Si(OH)(OtBu)3 adsorbed on bare Cu(111), coverage 0.67 per nm², intact by r²SCAN+rVV10 => minimum O-Cu distance between adsorbate O and surface Cu 2.11 angstrom, largest Δd(Si-O) on adsorption 0.027 angstrom, largest Δd(C-O) on adsorption 0.013 angstrom